Computed values

Within r2SCAN molecular dynamics, a recoiling N atom in Si3N4 (β-Si3N4 structure, off the threefold axes, bonded to 3 Si, 182-atom cell at 0 K, kicked about 3° off the line of one of its bonds, away from that neighbour, 54° from pointing at a bonded neighbour, 93° from the c axis, on a line that passes 0.2 Å from the N atom 4.2 Å ahead) (remark: not checked against measurements; from the kinematics of one head-on collision with a free atom) is found to have a minimum H ion energy to give the threshold recoil (for any lasting damage) of 78.6 eV, a minimum He ion energy to give the threshold recoil (for any lasting damage) of 28.5 eV, a minimum B ion energy to give the threshold recoil (for any lasting damage) of 20.0 eV, a minimum F ion energy to give the threshold recoil (for any lasting damage) of 20.2 eV, a minimum Ar ion energy to give the threshold recoil (for any lasting damage) of 25.6 eV and a minimum As ion energy to give the threshold recoil (for any lasting damage) of 37.1 eV.